Computed values

When NbOs [Pm-3m] is calculated with DFT-PBE, the volume is 16.2 Å³/atom.
We ran r2SCAN+rVV10 on triclinic Mn₂Fe₆O₁₁ [P1] and found that its gain of a non-collinear order over the lowest collinear one is 0.0 meV per magnetic atom, its gain of a non-collinear order with the crystal held is 0.0 meV per magnetic atom, its gain of a non-coplanar order over the lowest flat or collinear one is 0.0 meV per magnetic atom, its gain of the lowest order found, collinear or not, over the try's own is 0.0 meV per magnetic atom, its net moment per magnetic atom with spins free to turn is 0.00 μB and its magnetisation with spins free to turn is 0.00 T.